At the HSE06 hybrid DFT level, the (001) surface of Al1 Ga1 P2 [No. 11] (d$_{slab}$ = 6.4 Å) shows a surface energy per unit area of 0.68 J/m2. According to PBEsol+D3, the (11$\bar{2}$0) surface of Al1 In1 Sb2 [No. 160] (d$_{slab}$ = 6.7 Å) (remark: doubtful: it includes the strain energy of another functional's geometry) has a surface energy per unit area of 0.70 J/m2. At the HSE06 hybrid DFT level, the (010) surface of In1 Pt2 Sb1 Sr1 [No. 11] (d$_{slab}$ = 4.5 Å) (remark: doubtful: it includes the strain energy of another functional's geometry) shows a surface energy per unit area of 0.70 J/m2. According to HSE06 hybrid DFT, the (010) surface of Cr1 La1 Se3 [No. 62] (d$_{slab}$ = 5.9 Å) (remark: doubtful: it includes the strain energy of another functional's geometry) has a surface energy per unit area of 0.85 J/m2. At the DFT-LDA level, the (11$\bar{2}$0) surface of Ir1 Na1 S2 [No. 164] (d$_{slab}$ = 9.1 Å) (remark: doubtful: it includes the strain energy of another functional's geometry) shows a surface energy per unit area of 1.35 J/m2. At the DFT (PBEsol) level, the (111) surface of Br6 Po1 Rb2 [No. 225] (d$_{slab}$ = 6.2 Å) shows a surface energy per unit area of 0.05 J/m2. At the SevenNet-l3i5 (machine-learned potential) level, the (100) surface of CuO (cupric oxide) [No. 87] (d$_{slab}$ = 3.4 Å) (remark: doubtful) shows a surface energy per unit area of 0.28 J/m2. At the DFT (PBEsol) level, the (100) surface of Li2 S4 Si1 Zn1 [No. 82] (d$_{slab}$ = 11.1 Å) shows a surface energy per unit area of 0.58 J/m2. At the r2SCAN meta-GGA level, the (11-20) surface of PtNi2Cu3 [P3m1] (3.9 Å film) (remark: doubtful) shows a surface energy per unit area of 2.00 J/m2. According to DFT (PBEsol), the (11$\bar{2}$0) surface of Co2 Fe2 Mn3 [No. 166] (d$_{slab}$ = 4.8 Å) (remark: doubtful) has a surface energy per unit area of 3.44 J/m2. According to DFT-LDA, the (010) surface of Ag2 S5 Sr2 Zr1 [No. 12] (d$_{slab}$ = 7.7 Å) (remark: doubtful: it includes the strain energy of another functional's geometry) has a surface energy per unit area of 0.69 J/m2. At the DFT (PBEsol) level, the (10$\bar{1}$0) surface of Pd1 Sc6 Si2 [No. 189] (d$_{slab}$ = 18.9 Å) shows a surface energy per unit area of 1.35 J/m2.